DFT results

r2SCAN+rVV10 run on Sc2SbTe (space group P63/mmc) finished: volume = 25.3 Å3/atom
DFT (r2SCAN) run on Sc5As2 (space group C2/c) (remark: the magnetic order is undecided) finished: net spin moment = 0.21 μ_B/atom
HSE06+D3 run on InSiS3 (space group R-3) finished: calculated VBM–CBM gap = 2.31 eV
r2SCAN+U run on CuCrO4 (space group P-1) (remark: without scattering by spins) finished: BTE-calculated LTC along the a axis at 300 K using r2SCAN+U = 3.85 W/(m·K), lattice thermal conductivity along the b axis at 300 K (BTE, r2SCAN+U) = 4.01 W/(m·K), lattice thermal conductivity along the c axis at 300 K (BTE, r2SCAN+U) = 3.20 W/(m·K), lattice thermal conductivity along the most conductive direction at 300 K (BTE, r2SCAN+U) = 6.70 W/(m·K), κl,avg (300 K, isotopically pure, BTE, r²SCAN+U) = 4.48 W/(m·K)
r2SCAN+rVV10 run on PdSb2 (space group Pa-3) finished: K0 = 101 GPa
r2SCANh run on Y2HgO4 (space group C2/m) finished: low-frequency dielectric constant = 12.8
r2SCAN+rVV10 run on Cu3GeSe4 (space group I-42m) finished: formation enthalpy = -0.30 eV atom⁻¹
DFT (r2SCAN) run on In4As3S (space group I-42m) finished: ξ0 (clean limit, r2SCAN) = 2807 nm, intrinsic London penetration depth calculated with r²SCAN = 70 nm, r2SCAN product λ⟨ω²⟩ of EPC constant and mean square phonon frequency = 94 meV², logarithmic average phonon frequency ω_log in r2SCAN = 9.3 meV